Computed values

crystal	symmetry	system	method	remark	result
a-InGaZnO4 model prepared by cooling at 3 K/ps	-	O atom (bonded to 1 In, 1 Ga and 2 Zn; 3.24 Å from the defect) at an O vacancy (charge +2; the missing O was bonded to 2 In and 1 Ga; nearest metals Ga at 2.3 Å, In at 2.5 Å, Zn at 2.6 Å, In at 2.9 Å and Zn at 3.2 Å)	HSE06 on r2SCAN geometries	such values missed their lab check; a learned potential made the glass; includes a lasting rearrangement of the glass	¹⁷O quadrupolar coupling constant C_Q -2.91 MHz
amorphous GaZnO_x (Ga/Zn = 1/1)	-	Ga atom (bonded to 4 O; 3.79 Å from the defect) at an O vacancy (charge 0; the missing O was bonded to 1 Ga and 2 Zn; nearest metals Ga at 1.5 Å, Zn at 1.6 Å, Zn at 1.8 Å, Zn at 2.9 Å and Zn at 3.8 Å)	LAK on r2SCAN geometries	such values missed their lab check; a learned potential made the glass	C_Q(⁷¹Ga) 15.3 MHz
pristine β-Si3N4(10-10)	-	Zn atom (in C2H5Zn; bonded to C, and to 2 N of the surface) of reacted ZnEt2 (split into C2H5Zn (on N) and C2H5 (on Si)), coverage 0.76 per nm²	r2SCAN on r2SCAN+rVV10 geometries	other products may be lower	ground-state q_Bader(Zn) 0.96 e; Bader charge of Zn with the core hole (hole charge included) 1.51 e; core-hole-induced increase in the adsorbate's Bader electron count (overestimates CT) 0.24
bare amorphous Al2O3 surface	-	ligand transfer O* + CF4 → O-CF3* + F*, which hands F to a top Al atom (originally bonded to 3 O), 1.11 nm² cell	rev-vdW-DF2//r2SCAN+rVV10	not checked against measurements; one patch of a glass that a learned potential made	adsorption energy of the reactant in the initial state, negative when bound -0.21 eV; energy of the product relative to the separated reactants -2.26 eV
polar Pca2₁ HfO2 containing Y on 6.25% of cation sites together with compensating O-site vacancies on 1.56% of O sites	-	(111) film at +3% biaxial strain, one quasi-random Hf30Y2O63 cell, uniform polarization reversal with oxygen crossing the cation planes, through Pbcm	PBEsol	not checked against measurements	polarization reversal barrier 182.4 meV per formula unit; energy difference between the reversed and initial states at fixed dopant positions -4.7 meV per formula unit; switched charge density along c divided by two (Ps) 74.1 μC/cm²
V_O with 2 added H near the a-HfO2/a-SiO2 interface	-	0.8 Å into the amorphous SiO2 from interface 1	r2SCAN	one site in one model; a nearby site is lower; a lower state of another sort isn't counted; not checked against measurements	binding energy of 2 H relative to free atoms (positive = bound), in charge state +2 before and after 6.34 eV
cubic Y2O3	Ia-3	calcium–zirconium defect pair (Ca_Y–Zr_Y), charge +1, spin 1/2, on the Y site with 6 O at a mean 2.28 Å and the Y site with 6 O at a mean 2.28 Å, about C1 symmetry, nucleus: O with 4 Y at 2.22 to 2.37 Å, 2.98 Å from the atom with the most spin	HSE06	-	smallest-magnitude principal value of the ¹⁷O hyperfine tensor 0.32 MHz; oxygen-17 hyperfine interaction tensor eigenvalue with the middle absolute value 0.51 MHz; ¹⁷O principal hyperfine coupling constant (largest in magnitude) -22.1 MHz; core-polarization contribution to the ¹⁷O isotropic hyperfine coupling constant 6.27 MHz
amorphous In-Ga-Zn oxide (In:Ga:Zn = 2:1:1)	-	In atom (neighbours O at 2.10, 2.17, 2.19, 2.25, 2.31 and 2.32 Å; nearest metal Ga at 3.24 Å; 5.18 Å from the defect) at an O vacancy holding one H (charge 0; as H on metal; the missing O was bonded to 1 In, 1 Ga and 1 Zn; nearest metals Ga at 1.7 Å, Zn at 1.9 Å, In at 2.5 Å, In at 3.7 Å and In at 3.9 Å)	r2SCAN	not checked against measurements; a learned potential made the glass; it may ionize in a larger cell; this method's Ga and In couplings were 30 to 70% too small in two measured radicals; the isotropic part lacks core polarization; this form is never the stable one in HSE06	¹¹⁵In hyperfine tensor average (Axx + Ayy + Azz)/3 191 MHz; ¹¹⁵In hyperfine interaction along the principal axis of weakest coupling 187 MHz; intermediate-magnitude principal value of the ¹¹⁵In hyperfine tensor 187 MHz; A_max(¹¹⁵In) (hyperfine principal value of largest magnitude) 200 MHz
silicon-doped GaAlAs2 (P-4m2) with [Si_Al] = 1.4×10²¹ cm⁻³ (12.5% of that sublattice)	-	ordered alloy, periodic array of neutral dopants, at the undoped r2SCAN lattice, no spin-orbit coupling	TASK on r2SCAN geometries	not checked against measurements	carrier group velocity at the Fermi surface divided by that of the pristine host band, corrected for the array's zone folding 0.99; spectral weight of the unfolded band at the Fermi surface 91 %; Si-projected weight of the band at EF 5.3 %; projected weight of the undoped band on the atom to be replaced, at the Fermi surface 1.0 %
the third transition state in the aqueous cleavage of the Sn-O bond of Sn(OH)2F-OSn(OH)3 (a cluster model of SnO2) by H2O2 (keeping its O-O bond)	-	3 further explicit waters, etchant at 1 mol/L, a path on which the metal first binds the new group; at this point: Sn-O breaks and H transfer	B3LYP-D4/C-PCM	-	Sn-O bond distance (bond to the leaving group) 3.317 angstrom; abs(ν_imag) 60 cm⁻¹
CH3CH2I adsorbed on Mo(110) precovered with 10.7 CO per nm²	-	1.12 nm² cell	RPBE//rev-vdW-DF2	the same calculation in rev-vdW-DF2 missed its lab check on clean surfaces	E_ads (negative if bound) 1.27 eV; ΔE_ads relative to the clean surface (positive = weaker adsorption) 1.83 eV
O vacancy near the interface of amorphous Al2O3 on single-layer WSe2	-	5.5 Å into the amorphous Al2O3 from interface 2, at a site bonded to 3 Al	HSE06+D3(BJ)	one site in one model; shallow levels aren't counted; includes a wider rearrangement of the stack; a lower structure may be missing	stable charge state with the Fermi level at the VBM of monolayer WSe2 2 e; net charge of the most stable defect state when the Fermi level is aligned with the CBM of the WSe2 monolayer 0.00 e
rutile TiO2	P42/mnm	chromium dopant on a titanium site, net spin 0 μB at charge +2 and 1 μB at charge +1	HISS	depends on the cell's size	mass-weighted structural difference ΔQ = (Σ mi ΔR_i²)^½ between charge states +2 and +1 4.03 amu^½ Å; largest shift in atomic position between the relaxed +2 and +1 charge states 0.21 angstrom
unpassivated GaAs(110) surface	-	etch step *AsH2 + *AsH → *As + AsH3(g) (AsH3 forming from AsH2 and a neighbouring AsH; once the site has reacted with 3 HCl), 1.35 nm² cell	r2SCAN+rVV10	the initial surface may have a lower form	ZPVE correction to the barrier height -0.12 eV
NH3 adsorbed on the (111) face of rhodium after preadsorption of 1.9 C5H4CH3 groups per nm²	-	1.57 nm² cell	rev-vdW-DF2	this method missed its lab check on clean surfaces	E_ads (negative if bound) -0.87 eV
amorphous oxide with a metal composition of In:Ga:Zn = 1:1:4	-	Ga atom (bonded to 4 O at 1.84 to 1.88 Å) (the lower in coupling of 2 such), defect-free, quenched sample 6	LAK on r2SCAN geometries	such values missed their lab check; a learned potential made the glass	C_Q(⁷¹Ga) 9.9 MHz
the transition state of the gas-phase protolysis MoCp2Cl2 + HI → MoCpCl2I + CpH	-	triplet path, step 2 of 2	ωB97X-D3(BJ)	-	molybdenum–carbon distance for the bond that the reaction cleaves 2.37 angstrom; Mayer bond order of the Mo–C bond broken in the reaction 1.39; hydrogen–iodine distance for the bond that the reaction cleaves 2.93 angstrom; Mayer bond order of the H–I bond broken in the reaction 0.00; r(Mo–I) for the bond made in the reaction 3.51 angstrom; Mayer bond order of the Mo–I bond formed in the reaction 0.43
amorphous Ta2O5	-	reaction Ta-O + CH3OH → Ta-OCH3 + H-O of one molecule with one Ta-O bond, at one 1.84 Å bond picked as typical, with the attacked Ta bonded to 6 O, and the leaving O to 2 Ta at an angle of 145° to the bond, with the molecule beside it, before it reacts	r2SCAN+rVV10	a learned potential made the glass; other bonds change too	Ta–O distance (attacked atom to leaving atom) 1.85 angstrom; Ta···O separation of the attacked centre and the guest molecule's O 4.14 angstrom; O–H distance (O from the molecule, H the transferred atom) 1.04 angstrom; interatomic distance between the departing O and the migrating H 4.80 angstrom
α-cristobalite SiO2(101) with 4.9 single silanols per nm²	-	band of the O-H stretch of hydrogen-bonded OH bonded to Hf (one mode per cell) at the reacting site after the step O-Hf(C5H5)2Cl* + H2O → O-Hf(C5H5)2(OH)* + HCl (earlier: HfCp2Cl2 binds at O-H and loses Cl as HCl), 1.6 nm² cell	r2SCAN+rVV10	such values missed their lab check in r2SCAN+rVV10; the product may have lower forms; rough for a hydrogen-bonded group	Morse-corrected vibrational frequency 3508 cm⁻¹
atomic Cl on TaSi2(10-12), Si termination, precovered by 5.2 Cl per nm²	-	1.53 nm² cell	rev-vdW-DF2	this method missed its lab check on clean surfaces	E_ads (negative if bound) -3.54 eV; ΔE_ads relative to the clean surface (positive = weaker adsorption) 0.08 eV
RhSi	Pnma	Ge migration by the vacancy mechanism, on Si's site, paired with a vacancy of Si, axes b < a < c	RPBE on r2SCAN geometries	not checked against measurements; activation energies built on it missed their lab check	migration energy along [010] 0.99 eV; upper limit on the migration energy for diffusion in all three dimensions 1.91 eV; E_saddle,max (solute hops) − E_min (solute–vacancy pair) 0.95 eV
outward diffusion of H at the Si/Ti-terminated TiSi(210) surface	-	axes b < c < a, the most weakly bound atom of an adsorbed layer of 10.3 H atoms/nm² (10 per cell), with the others left on the surface, from its most stable site up to 2.15 Å deep to that on the surface, no tunneling	r2SCAN+rVV10 + harmonic transition-state theory on rescaled rev-vdW-DF2 geometries and vibrations	not checked against measurements; the saddle leads to a state with another adatom moved	log10 of the rate coefficient in 1/s at 200 °C 6.0; log10 of the rate coefficient in 1/s at 300 °C 7.2; log10 of the rate coefficient in 1/s at 400 °C 8.1
Ru(0001) with a (2×2) O adlayer at quarter-monolayer coverage in hcp hollows	-	band of the umbrella of CH3 bonded to Pt (the lower in wavenumber of 2 such; 2 modes per cell) at the reacting site after the step Pt(MeCp)Me3 → C9H15Pt* + H* (Pt(MeCp)Me3 dissociates at a C-H bond of the ring's methyl), 1.0 nm² cell	rev-vdW-DF2	not checked against measurements; the product may have lower forms	per-cell infrared absorption intensity for light polarized normal to the surface 3.9 km/mol
orthorhombic Sb2S3	-	boron dopant on an antimony site, on the 4c site with 6 S neighbours at a mean 2.84 Å	r2SCAN+rVV10	-	dNN(B–S) at q = 0 1.82 angstrom; Δr(B) from the lattice site, q = 0 1.17 angstrom; dNN(B–S) at q = -2 1.78 angstrom; Δr(B) from the lattice site, q = -2 1.39 angstrom
iPrOH adsorbed on GaN(0001), with NH2 on three in four of the top Ga atoms and NH3 on the rest	-	coverage 0.95 per nm², intact	r2SCAN+rVV10	the slab has an unscreened polarization field	surface deformation energy 0.10 eV; E_def(adsorbate) 0.03 eV; interaction energy of the deformed adsorbate and surface -0.65 eV; nonlocal dispersion contribution to the adsorption energy -0.23 eV
In-site-doped InSb (F-43m) with 4.5×10²⁰ Be atoms per cm³ (3.12% of that sublattice)	-	periodic array of neutral dopants, at the undoped r2SCAN+rVV10 lattice, no spin-orbit coupling	r2SCAN	not checked against measurements	carrier group velocity at the Fermi surface divided by that of the pristine host band, corrected for the array's zone folding 0.98; spectral weight of the unfolded band at the Fermi surface 98 %; Be-projected weight of the band at EF 0.4 %; projected weight of the undoped band on the atom to be replaced, at the Fermi surface 0.7 %
diamond-cubic Ge	Fd-3m	Pt on Ge's site, at the measured lattice, charge -1, spin 1/2, about Cs symmetry, nucleus: Ge with 1 Pt at 2.37 Å and 3 Ge at 2.40 to 2.49 Å, 2.37 Å from the atom with the most spin	HSE06	sensitive to the k-mesh; rough, as it's sensitive to the k-mesh; the isotropic part lacks core polarization	⁷³Ge A-tensor principal component with the smallest absolute value 9.02 MHz; ⁷³Ge A-tensor principal component (second largest in magnitude) 9.04 MHz; ⁷³Ge A-tensor eigenvalue of largest magnitude 10.5 MHz
monoclinic YAl3N4	Cm	palladium dopant on an aluminum site, an ordered alloy, on the 2a site with 4 N neighbours at a mean 1.95 Å	r2SCAN with HSE06 band edges	less sure for a partly filled d or f shell; a charge may not be stable; the host's gap may be too narrow	ε(+/2+) − Ev 0.91 eV; Ec − ε(+/2+) 2.80 eV; ε(0/+) − Ev 1.00 eV; Ec − ε(0/+) 2.71 eV
shorted capacitor of polar (Pca21) Hf0.5Zr0.5O2 (001) on Ti-ended TiN(111) and under Ta-ended TaN(111)	-	8 cation planes thick, ordered alloy, rock-salt TiN and rock-salt TaN strained to fit the film, abrupt single-domain model, polarization counted from cubic fluorite, at the bottom electrode	RPBE on r2SCAN+rVV10 geometries	the same calculation in r2SCAN+rVV10 missed its lab check; an electrode reconstructed; includes any change in the interface's bonding	electron barrier change ΔΦn upon polarization switching (away from the electrode minus toward it) 0.59 eV
α-In2Se3-type monolayer of Ga2S2Se (S-Ga-S-Ga-Se from the bottom)	-	the polar form is the one with its fourfold metal below, in the reversed form with its fourfold metal above, on the polar form's lattice	HSE06 on r2SCAN+rVV10 geometries	not checked against measurements	VB maximum at 0.32 of the Γ-to-M segment (upper vacuum level set to zero) -5.813 eV; E_CBM(M) − E_vac (top side) -2.942 eV
oxidative addition reaction Ru(CH2CHCHCH2)(CO)2 + CH3CH2I → Ru(CH2CHCHCH2)(C2H5)I(CO)2 in the gas phase	-	-	ωB97M-V//ωB97X-D3(BJ)	-	Eckart tunneling correction factor for the highest transition state at 100 °C 1.1; Eckart tunneling correction factor for the highest transition state at 200 °C 1.1; Eckart tunneling correction factor for the highest transition state at 300 °C 1.1; Eckart tunneling correction factor for the highest transition state at 400 °C 1
third transition state for F⁻ attack on the Si-N bond of SiF3-NHSiH3, a cluster model of Si3N4, in aqueous solution	-	4 further explicit waters, etchant at 1 mol/L, associative path; at this point: 2 H transfers	B3LYP-D4/C-PCM	-	Si-N bond distance (bond to the leaving group) 1.885 angstrom; abs(ν_imag) 1087 cm⁻¹